Compound & System & Theory & Remark & E$_{mix}$ (reference: Nb$_2$SSe$_3$ and Nb$_2$STe$_3$ sheets of the same type) [meV/atom] \\
\hline
ordered NbS$_{0.5}$Te$_{1.25}$Se$_{0.25}$ & 2D form & r2SCAN+rVV10 & doubtful: it includes the strain energy of another functional's geometry & -3.886 \\
ordered NbS$_{0.5}$TeSe$_{0.5}$ & 2D form & r2SCAN+rVV10 & doubtful: it includes the strain energy of another functional's geometry & -6.032 \\